- (10-11)-oriented Au2Y2Zn15 surface [R-3m], sites: 1: RPA, on RPBE's structures O adsorption energy (RPA) -1.40 eV
- (1 3 1)-oriented NiPrSi2 surface [Cmcm], no spin: PBEsol WF 3.85 eV
- AlGa10ZnZr4 [P4mm]: PBEsol D_calc 7.19 g/cm3, formation energy ΔE_cp relative to the most competing phases 28 meV atom⁻¹, N(E_F) 0.24 per eV per atom
- (1 0 0)-oriented C3Sc4 surface [I-43d]: band alignment in G0W0 (on r2SCAN's bands) E_vac − E_VBM (G0W0, lowest-energy surface) 3.39 eV, electron affinity from one-shot GW 2.40 eV
- Al2Cu2SSe3 [C2], substitutional germanium on the sulfur site: the study of a defect (r2SCAN, against HSE06's band edges) E_f(defect) at E_F = (E_V + E_C)/2 for the most favorable chemical potentials 2.34 eV
- (0 0 1)-oriented C2CaN2Se2 surface [C2/c]: r2SCAN electron affinity (semilocal DFT) 3.49 eV, depth of the valence band maximum below the vacuum level in semilocal DFT 6.88 eV
- (1 0 1)-oriented BiNa2Sn surface [P4/mmm]: r2SCAN+rVV10 surface energy σ 0.45 J/m^2
- In7LiSe16Te4 [I-4]: r2SCAN+rVV10 calculated energy band gap 0.00 eV
- CaP2Zn2 [P-3m1]: r2SCAN+rVV10 D_calc 4.12 g/cm3, formation energy ΔE_cp relative to the most competing phases -105 meV atom⁻¹, cohesive energy of the solid 3.38 eV atom⁻¹
- Ca2NiRh3 [R-3m], (11-23) surface, no spin: r2SCAN surface energy σ 1.57 J/m^2
- Rh2Pd13 [P-1], (-113) surface: the study of adsorption in HSE06 (starting from r2SCAN's structures) CO adsorption energy (HSE06) -1.959 eV
- AlSi3Ti2 [Amm2]: r2SCAN volume 14.5 A^3/atom